DFT results

Nb3S4Se2, 2D slab
functional: PBEsol
density of states within about 0.2 eV of the Fermi level: 0.777 states/eV per atom

MnPt3 (space group Pm-3m), on the lattice of MnNi3
functional: PBE
density of states within about 0.2 eV of the Fermi level: 0.778 states/eV per atom
spin polarisation near the Fermi level: 43.98 %
shear modulus (Hill average): 259.6 GPa
Young's modulus (Hill average): 701.7 GPa
elastic constant C11: 1002 GPa
elastic constant C12: 682.9 GPa